A substitutional Zr impurity at the Al site (Zr_{Al}) (6-fold site) in trigonal Al3 Pt2 (P3̄m1, trigonal) (substitution level 1/18) was studied in HSE06, where its energy of substitution equals 1.19 eV.